First-principles data

LDA run on yttrium(III) selenide (Pnma, No. 62) (remark: doubtful: the gap is so narrow that the bands may be inverted) finished: electron effective mass m* = 0.40 m_e
PBEsol run on M'-type lutetium tantalate, +2% [010] uniaxial strain, lateral dimensions fixed finished: electron effective mass m* = 1.92 m_e
PBEsol run on moissanite-6H (silicon carbide) finished: electron effective mass m* = 0.49 m_e; vs experiment: electron mass 0.61 m_e (6H)
PBEsol run on Sn₂Hf₂SeS₇ (P1, No. 1), (001) in-plane biaxial strain of +1.5% (remark: doubtful: the gap is so narrow that the bands may be inverted) finished: electron effective mass m* = 0.48 m_e
r²SCAN run on AlScZnO₄ (Imma, No. 74) finished: electron effective mass m* = 0.39 m_e
PBEsol run on In₂SeS, 2D slab, +1% in-plane uniaxial strain perpendicular to the shortest lattice vector finished: electron effective mass m* = 0.20 m_e
PBE run on SnHfZn₂O₆ (R3, No. 146), +1.6% biaxial strain parallel to (10-10), zero out-of-plane strain finished: electron effective mass m* = 0.28 m_e
PBE run on cubic cesium lead bromide (Pm-3m, No. 221), (001) in-plane biaxial strain of -0.75% finished: electron effective mass m* = 0.22 m_e